the gas-phase abstraction Ir(EtCp)(CO)2 + NH2 → Ir(cyclo[C(CHCH3)CHCHCHCH])(CO)2 + NH3 was studied in ωB97X-D3(BJ), where its ΔrS(298 K, 1 bar) equals 13.6 J/(mol K) and its vibrational zero-point term in ΔrH equals 2.3 kJ mol⁻¹.
Within r2SCAN+rVV10, the reaction Si-O + HF → Si-F + H-O of one molecule with one Si-O bond in amorphous Y2Si2O7 (at one 1.64 Å bond picked as typical, with the attacked Si bonded to 4 O, and the leaving O to 2 Si at an angle of 134° to the bond) (remark: a learned potential made the glass) is found to have a calculated Γ-point band gap of the cell before the molecule is introduced of 4.90 eV, a calculated Γ-point band gap of the supercell in the pre-reaction complex of 4.92 eV and a calculated HOMO–LUMO gap of the product cell at Γ of 4.86 eV.